First-principles data

Compound	Space group	System	Theory	Result
MoSSe	P-6m2	uniaxial [1-100] strain of -1.6%	DFT-LDA	lowest q = 0 optical phonon frequency ν_opt (minus sign if imaginary) 32.22 cm^-1
Be₃CdO₄ (beryllium cadmium oxide)	Amm2	lattice parameters set to Be₃CuO₄ values	PBE+U	calculated energy gap 2.48 eV